Compound, Symmetry, Method, Result
CaFeO₆Pu, "P3̄1c, no. 163", r2SCAN+U, n-type DOS effective mass 5.5 m0; effective density of states in the conduction band at 300 K 3.3e+20 cm^-3; spacing of the two lowest conduction bands in the spin channel of the CBM 0.00 eV; separation between E_c↑ and E_c↓ 0.17 eV; effective mass of holes 8.7 m0; hole density-of-states effective mass 9.9 m0
calcium scandate (CaSc₂O₄), "Cmcm, no. 63", r2SCAN, n-type DOS effective mass 1.0 m0; effective density of states in the conduction band at 300 K 2.5e+19 cm^-3; splitting between the lowest and second-lowest conduction bands 0.18 eV; effective mass of holes 1.9 m0; hole density-of-states effective mass 3.7 m0; effective valence band density of states (300 K) 1.8e+20 cm^-3
HgO₂PbTl₂, "P2₁/m, no. 11", r2SCAN+rVV10, n-type DOS effective mass 0.28 m0; effective density of states in the conduction band at 300 K 3.6e+18 cm^-3; splitting between the lowest and second-lowest conduction bands 1.12 eV; effective mass of holes 0.99 m0; hole density-of-states effective mass 1.9 m0; effective valence band density of states (300 K) 6.5e+19 cm^-3
CsMn₃O₆, "C2, no. 5", r2SCAN+U, n-type DOS effective mass 3.4 m0; effective density of states in the conduction band at 300 K 1.6e+20 cm^-3; spacing of the two lowest conduction bands in the spin channel of the CBM 0.16 eV; effective mass of holes 24 m0; hole density-of-states effective mass 23 m0; effective valence band density of states (300 K) 2.7e+21 cm^-3
Cs₂F₆KRb₃, "C2/m, no. 12", r2SCAN, n-type DOS effective mass 0.47 m0; effective density of states in the conduction band at 300 K 8.1e+18 cm^-3; splitting between the lowest and second-lowest conduction bands 0.77 eV; effective mass of holes 3.4 m0; hole density-of-states effective mass 11 m0; effective valence band density of states (300 K) 9.4e+20 cm^-3
C₁₁H₁₃N₃O₉Zn, "P1̄, no. 2", r2SCAN+rVV10, n-type DOS effective mass 6.3 m0; effective density of states in the conduction band at 300 K 4e+20 cm^-3; splitting between the lowest and second-lowest conduction bands 0.11 eV; hole density-of-states effective mass 17 m0; effective valence band density of states (300 K) 1.8e+21 cm^-3; E(VB) − E(VB−1) 0.00 eV
C₃H₃Br₂Cu₂N₃, "P6₃mc, no. 186", r2SCAN+rVV10, n-type DOS effective mass 15 m0; effective density of states in the conduction band at 300 K 1.4e+21 cm^-3; splitting between the lowest and second-lowest conduction bands 0.00 eV; effective mass of holes 8.3 m0; hole density-of-states effective mass 8.7 m0; effective valence band density of states (300 K) 6.5e+20 cm^-3
BrCl₄Na₅, "R3̄m, no. 166", r2SCAN, n-type DOS effective mass 0.39 m0; effective density of states in the conduction band at 300 K 6.2e+18 cm^-3; splitting between the lowest and second-lowest conduction bands 0.61 eV; effective mass of holes 2.4 m0; hole density-of-states effective mass 4.1 m0; effective valence band density of states (300 K) 2.1e+20 cm^-3
calcium metagermanate wollastonite, -, r2SCAN, n-type DOS effective mass 0.46 m0; effective density of states in the conduction band at 300 K 7.9e+18 cm^-3; splitting between the lowest and second-lowest conduction bands 1.48 eV; effective mass of holes 12 m0; hole density-of-states effective mass 9.4 m0; effective valence band density of states (300 K) 7.2e+20 cm^-3
C₄H₁₄F₅N₂Sc, "Ibam, no. 72", r2SCAN+rVV10, n-type DOS effective mass 15 m0; effective density of states in the conduction band at 300 K 1.4e+21 cm^-3; splitting between the lowest and second-lowest conduction bands 0.00 eV; effective mass of holes 5.8 m0; hole density-of-states effective mass 9.0 m0; effective valence band density of states (300 K) 6.8e+20 cm^-3
Cl₅MoSTl₂, "I4mm, no. 107", r2SCAN+U+rVV10, n-type DOS effective mass 4.8 m0; effective density of states in the conduction band at 300 K 2.6e+20 cm^-3; spacing of the two lowest conduction bands in the spin channel of the CBM 0.01 eV; effective mass of holes 1.7 m0; hole density-of-states effective mass 1.7 m0; effective valence band density of states (300 K) 5.4e+19 cm^-3
AuK₄P₂Rb, "P6₃/mmc, no. 194", r2SCAN+rVV10, n-type DOS effective mass 0.32 m0; effective density of states in the conduction band at 300 K 4.6e+18 cm^-3; splitting between the lowest and second-lowest conduction bands 0.67 eV; effective mass of holes 3.9 m0; hole density-of-states effective mass 11 m0; effective valence band density of states (300 K) 9.7e+20 cm^-3
C2H6P2S6, P21/c, r2SCAN+rVV10, n-type DOS effective mass 1.3 m0; effective density of states in the conduction band at 300 K 3.7e+19 cm^-3; splitting between the lowest and second-lowest conduction bands 0.39 eV; effective mass of holes 1.7 m0; hole density-of-states effective mass 4.2 m0; effective valence band density of states (300 K) 2.2e+20 cm^-3
C₂₀H₂₀N₆O₈Zn, "P1̄, no. 2", r2SCAN+rVV10, n-type DOS effective mass 8.4 m0; effective density of states in the conduction band at 300 K 6.2e+20 cm^-3; splitting between the lowest and second-lowest conduction bands 0.02 eV; effective mass of holes 6.2 m0; hole density-of-states effective mass 13 m0; effective valence band density of states (300 K) 1.2e+21 cm^-3
FeRbTe₂, "C2/c, no. 15", r2SCAN+rVV10, n-type DOS effective mass 3.5 m0; effective density of states in the conduction band at 300 K 1.6e+20 cm^-3; spacing of the two lowest conduction bands in the spin channel of the CBM 0.03 eV; effective mass of holes 0.89 m0; hole density-of-states effective mass 1.5 m0; effective valence band density of states (300 K) 4.7e+19 cm^-3
CaO₆PtTe, "P3̄1c, no. 163", r2SCAN, n-type DOS effective mass 11 m0; effective density of states in the conduction band at 300 K 9e+20 cm^-3; splitting between the lowest and second-lowest conduction bands 0.00 eV; effective mass of holes 4.5 m0; hole density-of-states effective mass 15 m0; effective valence band density of states (300 K) 1.4e+21 cm^-3
KRb₂Te₄U, "P2/m, no. 10", r2SCAN+rVV10, n-type DOS effective mass 7.7 m0; effective density of states in the conduction band at 300 K 5.4e+20 cm^-3; spacing of the two lowest conduction bands in the spin channel of the CBM 0.05 eV; effective mass of holes 1.3 m0; hole density-of-states effective mass 1.3 m0; effective valence band density of states (300 K) 3.5e+19 cm^-3
AcPm₂Rb₃Te₆, "C2/m, no. 12", r2SCAN+rVV10, n-type DOS effective mass 1.2 m0; effective density of states in the conduction band at 300 K 3.3e+19 cm^-3; splitting between the lowest and second-lowest conduction bands 0.24 eV; effective mass of holes 0.65 m0; hole density-of-states effective mass 1.2 m0; effective valence band density of states (300 K) 3.2e+19 cm^-3
AgAuBr₂Cs₄, "I4/mmm, no. 139", r2SCAN+rVV10, n-type DOS effective mass 1.5 m0; effective density of states in the conduction band at 300 K 4.4e+19 cm^-3; splitting between the lowest and second-lowest conduction bands 0.00 eV; effective mass of holes 0.66 m0; hole density-of-states effective mass 1.1 m0; effective valence band density of states (300 K) 2.9e+19 cm^-3
AcMgON, Pca21, r2SCAN, n-type DOS effective mass 1.8 m0; effective density of states in the conduction band at 300 K 6.2e+19 cm^-3; splitting between the lowest and second-lowest conduction bands 0.45 eV; effective mass of holes 0.84 m0; hole density-of-states effective mass 1.8 m0; effective valence band density of states (300 K) 5.8e+19 cm^-3
C₁₀H₁₅NO, "P2₁, no. 4", r2SCAN+rVV10, n-type DOS effective mass 3.0 m0; effective density of states in the conduction band at 300 K 1.3e+20 cm^-3; splitting between the lowest and second-lowest conduction bands 0.15 eV; effective mass of holes 12 m0; hole density-of-states effective mass 8.8 m0; effective valence band density of states (300 K) 6.5e+20 cm^-3
Rb3SmHo2Te6, C2/m, r2SCAN+rVV10, n-type DOS effective mass 1.3 m0; effective density of states in the conduction band at 300 K 3.8e+19 cm^-3; splitting between the lowest and second-lowest conduction bands 0.20 eV; effective mass of holes 0.52 m0; hole density-of-states effective mass 1.0 m0; effective valence band density of states (300 K) 2.7e+19 cm^-3
F₇GeK₃, "P4/mbm, no. 127", r2SCAN, n-type DOS effective mass 0.66 m0; effective density of states in the conduction band at 300 K 1.3e+19 cm^-3; splitting between the lowest and second-lowest conduction bands 1.21 eV; effective mass of holes 9.3 m0; hole density-of-states effective mass 31 m0; effective valence band density of states (300 K) 4.2e+21 cm^-3
CoCrMg₃₀O₃₂, "P4/mmm, no. 123", r2SCAN+U, n-type DOS effective mass 12 m0; effective density of states in the conduction band at 300 K 1.1e+21 cm^-3; spacing of the two lowest conduction bands in the spin channel of the CBM 0.26 eV; separation between E_c↑ and E_c↓ 0.78 eV; hole density-of-states effective mass 15 m0; effective valence band density of states (300 K) 1.4e+21 cm^-3
meyerhofferite (CaB₃O₃(OH)₅·H₂O), -, r2SCAN+rVV10, n-type DOS effective mass 0.61 m0; effective density of states in the conduction band at 300 K 1.2e+19 cm^-3; splitting between the lowest and second-lowest conduction bands 1.65 eV; effective mass of holes 22 m0; hole density-of-states effective mass 20 m0; effective valence band density of states (300 K) 2.3e+21 cm^-3
As₄BeCdSn₂, "I4̄2m, no. 121", r2SCAN+rVV10, n-type DOS effective mass 0.24 m0; effective density of states in the conduction band at 300 K 2.9e+18 cm^-3; splitting between the lowest and second-lowest conduction bands 1.07 eV; effective mass of holes 0.39 m0; hole density-of-states effective mass 0.80 m0; effective valence band density of states (300 K) 1.8e+19 cm^-3
K2CeCdS4, P2/m, r2SCAN+rVV10, n-type DOS effective mass 34 m0; effective density of states in the conduction band at 300 K 4.9e+21 cm^-3; splitting between the lowest and second-lowest conduction bands 0.00 eV; effective mass of holes 1.4 m0; hole density-of-states effective mass 2.3 m0; effective valence band density of states (300 K) 8.7e+19 cm^-3
magnesium telluride (MgTe), "P4/nmm, no. 129", r2SCAN+rVV10, n-type DOS effective mass 0.68 m0; effective density of states in the conduction band at 300 K 1.4e+19 cm^-3; splitting between the lowest and second-lowest conduction bands 0.00 eV; effective mass of holes 0.64 m0; hole density-of-states effective mass 0.63 m0; effective valence band density of states (300 K) 1.3e+19 cm^-3
trigonal silver fulminate (AgCNO), -, r2SCAN, n-type DOS effective mass 5.7 m0; effective density of states in the conduction band at 300 K 3.5e+20 cm^-3; splitting between the lowest and second-lowest conduction bands 0.00 eV; effective mass of holes 5.2 m0; hole density-of-states effective mass 12 m0; effective valence band density of states (300 K) 1e+21 cm^-3
C₁₈H₁₂, "P2₁/c, no. 14", r2SCAN+rVV10, n-type DOS effective mass 7.2 m0; effective density of states in the conduction band at 300 K 4.8e+20 cm^-3; splitting between the lowest and second-lowest conduction bands 0.00 eV; effective mass of holes 4.6 m0; hole density-of-states effective mass 4.3 m0; effective valence band density of states (300 K) 2.2e+20 cm^-3
C₇H₆O₄, "P1̄, no. 2", r2SCAN+rVV10, n-type DOS effective mass 2.8 m0; effective density of states in the conduction band at 300 K 1.2e+20 cm^-3; splitting between the lowest and second-lowest conduction bands 0.14 eV; effective mass of holes 5.0 m0; hole density-of-states effective mass 4.5 m0; effective valence band density of states (300 K) 2.4e+20 cm^-3
CsHgCl3, P32, r2SCAN+rVV10, n-type DOS effective mass 0.46 m0; effective density of states in the conduction band at 300 K 7.9e+18 cm^-3; splitting between the lowest and second-lowest conduction bands 1.56 eV; effective mass of holes 1.4 m0; hole density-of-states effective mass 3.2 m0; effective valence band density of states (300 K) 1.5e+20 cm^-3